First-principles data

rhombohedral lithium strontium iridium oxide (LiSr3IrO6) (space group R-3c, no. 167), point defect Co(Ir), 1 in 4 by GGA-PBEsol => D(E) averaged from about 0.4 eV below to about 0.4 eV above EF 0.373 states/eV per atom, spin polarization ratio near the Fermi energy -54.50 %, M_tot per cell 7.997 μB, largest atomic spin magnetic moment 1.043 μB
monoclinic intermetallic La3Cu2Al3 (space group P21/m, no. 11), point defect Zn(Al) (9-fold site), 1 in 12 by SOGGA => D(E) averaged from about 0.4 eV below to about 0.4 eV above EF 0.798 states/eV per atom
cubic titanium germanide (Ti3Ge) (space group Pm-3n, no. 223), point defect Vac(Ge)^×, 32-atom cell by HISS => D(E) averaged from about 0.4 eV below to about 0.4 eV above EF 1.004 states/eV per atom
monoclinic intermetallic Rh5NiIn6 (space group P2/m, no. 10), point defect Ni(In)^× (next to 6 In, 2 Ni and 6 Rh), 24-atom cell by GGA-PBEsol => D(E) averaged from about 0.4 eV below to about 0.4 eV above EF 0.529 states/eV per atom
rhombohedral intermetallic La2Rh3Zn (space group R-3m, no. 166) by HSE03 => D(E) averaged from about 0.4 eV below to about 0.4 eV above EF 0.386 states/eV per atom
hexagonal intermetallic Y2Ir3Ga (space group P63/mmc, no. 194), point defect Vac(Ir)^×, 36-atom cell by HSE06 hybrid DFT => D(E) averaged from about 0.4 eV below to about 0.4 eV above EF 0.435 states/eV per atom
MoAl12 (space group Im-3) by r2SCAN+SOC (remark: doubtful) => D(E) averaged from about 0.4 eV below to about 0.4 eV above EF 0.298 states/eV per atom
tetragonal intermetallic Fe4PtPd2Ni3 (space group P4mm, no. 99) by MS-B86bl => D(E) averaged from about 0.4 eV below to about 0.4 eV above EF 0.835 states/eV per atom, spin polarization ratio near the Fermi energy -50.28 %, largest atomic spin magnetic moment 3.016 μB
orthorhombic intermetallic PdPt5CoAl2 (space group Fmm2, no. 42) by r2SCAN meta-GGA (remark: doubtful) => D(E) averaged from about 0.4 eV below to about 0.4 eV above EF 0.426 states/eV per atom, spin polarization ratio near the Fermi energy -18.80 %
rhombohedral strontium gold nitride (Sr8AuN4) (space group R-3m, no. 166), point defect La(Sr) (site 1 of 2), 1 in 16 by r2SCAN meta-GGA => D(E) averaged from about 0.4 eV below to about 0.4 eV above EF 0.267 states/eV per atom
Nb5Se2 (space group I4/mmm), Sb substituting for Nb (8-fold site), 1 in 25 by rVV10 => D(E) averaged from about 0.4 eV below to about 0.4 eV above EF 0.769 states/eV per atom
tetragonal magnesium lanthanum nickel antimonide (MgLa2Ni3Sb4) (space group P-4m2, no. 115), point defect Sb(i)^×, 30-atom cell by GGA-PBEsol => D(E) averaged from about 0.4 eV below to about 0.4 eV above EF 0.447 states/eV per atom